First-principles data

According to HSE06 hybrid DFT, Ba$_2$In$_2$O$_4$(O$_2$) (Amm2, no. 38) has a bulk modulus in HSE06 of 104 GPa, a shear modulus in HSE06 of 45 GPa and a Young's modulus in HSE06 of 117 GPa.